Computed values

[GGA-PBEsol] an α-In2Se3-type monolayer of AlInSe2Te (Se-Al-Te-In-Se from the bottom), relaxed from a polar start, fourfold metal below and sixfold above (remark: not checked against measurements; rough, as the gap is nearly or fully closed; the polar form is unstable; another form is lower than the polar one): thickness t between the top and bottom planes of atoms = 6.82 angstrom, Δz of the middle anion above the metals' average = 0.307 angstrom, out-of-plane 2D polarisation (positive upwards) = -10.51 pC/m, V(top vacuum) − V(bottom vacuum) = -1.187 V
[r2SCAN+rVV10] monolayer TaOI2 in the NbOI2 structure, structural relaxation initialized in a polar state (remark: not checked against measurements; it has no polar well): thickness t between the top and bottom planes of atoms = 4.63 angstrom